First-principles data

- triclinic C18H10Cl2O2S2 (space group No. 2): DFT-LDA (remark: doubtful: it includes the strain energy of another functional's geometry) ΔHf -0.14 eV per atom
- Ta2TiSi3C6 (space group P3m1): HSE06 hybrid DFT (remark: doubtful: it includes the strain energy of another functional's geometry) ΔHf -0.06 eV per atom
- orthorhombic Ta5Ni (space group No. 65): PET-OMat-S (machine-learned potential) ΔHf -0.03 eV per atom
- tetragonal MgTiGa2 (space group No. 123): r2SCAN meta-GGA ΔHf -0.35 eV per atom
- trigonal LaZrPt2Ge2 (space group No. 164): HSE06 hybrid DFT (remark: doubtful: it includes the strain energy of another functional's geometry) ΔHf -1.20 eV per atom
- cubic Pb2GaNbO6 (space group No. 225): DFT-LDA (remark: doubtful: it includes the strain energy of another functional's geometry) ΔHf -2.21 eV per atom
- PtCo2CuAl4 (space group R-3m): HSE06 hybrid DFT (remark: doubtful: it includes the strain energy of another functional's geometry) ΔHf -0.52 eV per atom
- rhombohedral AgLaSe2 (space group No. 166): r2SCAN meta-GGA ΔHf -1.46 eV per atom
- trigonal RbHgTlCl6 (space group No. 149): r²SCAN+SOC (remark: doubtful: it includes the strain energy of another functional's geometry) ΔHf -1.14 eV per atom
- CdMg7S6Se2 (space group P3m1): PBEsol+D3(BJ) (remark: doubtful: it includes the strain energy of another functional's geometry) ΔHf -1.30 eV per atom
- BaTaRhO6 (space group P312): DFT (PBEsol) ΔHf -2.12 eV per atom
- In3Al2As5 (space group C2/m): DFT (PBEsol) ΔHf -0.12 eV per atom
- MoWIr4Ga2 (space group P4/mmm): HSE06 hybrid DFT (remark: doubtful: it includes the strain energy of another functional's geometry) ΔHf -0.50 eV per atom
- HfTiW2Si4 (space group Pmmm): PET-OMat-S (machine-learned potential) ΔHf -0.18 eV per atom
- tetragonal ordered InP0.25As0.5Sb0.25 (space group No. 115): WC (remark: doubtful: it includes the strain energy of another functional's geometry) ΔHf -0.15 eV per atom
- Ba4PbO5 (space group I4/m): DFT (PBEsol) ΔHf -2.30 eV per atom